DFT results

According to GW (G₀W₀@PBE), Hf2PtS4Se2 (P-3m1, trigonal) has a calculated band gap E_g of 1.16 eV. As measured, BN (hexagonal, P63/mmc) has a band gap of 6.4 eV (approximate). According to GW (G₀W₀@PBEsol), w-boron nitride has a calculated band gap E_g of 6.74 eV. According to GLLB-SC, WTeMo2O12 (P4, tetragonal) ((100) biaxial strain, ε = -0.75%) has a calculated band gap E_g of 2.19 eV. At the HSE03 level, a freestanding sheet of Bi5SbS9 shows a calculated band gap E_g of 1.29 eV. According to DFT-LDA, Pb2SnTiO6 (P4/mmm, tetragonal) has a calculated band gap E_g of 1.79 eV. At the GW (G₀W₀@PBE) level, BaAlGeH (P3m1, trigonal) (-0.75% axial strain in the [0001] direction) shows a calculated band gap E_g of 0.98 eV. According to DFT (PBEsol), NbW (Cmmm) (-1.5% uniaxial strain along [010]) has a calculated band gap E_g of 0.00 eV. According to r2SCAN meta-GGA, MoCd3 (Pm-3m) has a calculated band gap E_g of 0.00 eV. According to HSE06@PBE, CsGaO2 (Fd-3m, cubic) has a calculated band gap E_g of 4.73 eV. At the r2SCAN+D3(BJ) level, ordered AlSe0.5S0.5 (P-6m2, hexagonal) shows a calculated band gap E_g of 1.60 eV. In the lab, unstrained SiC (6H) shows a band gap of 3.0 eV (approximate value). According to GFN1-xTB (tight binding), 19H-silicon carbide ((11-20) biaxial strain, ε = +0.75%) has a calculated band gap E_g of 2.27 eV. According to r2SCAN meta-GGA, La5Pb3Cl (P63/mcm, hexagonal) has a calculated band gap E_g of 0.00 eV. As measured, HfSiO4 (amorphous) at ambient pressure has a band gap of 6.0 eV. At the PW91 level, hafnium orthosilicate (HfSiO4) (Cmmm, orthorhombic) (at 6 GPa) shows a calculated band gap E_g of 1.87 eV. At the SCAN level, Cd7SeSTe5 (Cm) shows a calculated band gap E_g of 0.75 eV. According to HSE06@PBE, GaAl2PAs2 (P3m1, trigonal) (-0.75% axial strain in the [0001] direction) has a calculated band gap E_g of 2.02 eV. Experiment gives unstrained CaF2 (Fm-3m) a band gap of 11.8 eV. At the HSE06@PBE level, calcium fluoride (CaF2) (Fm-3m, cubic) ((001) biaxial strain, ε = +2%) shows a calculated band gap E_g of 8.92 eV.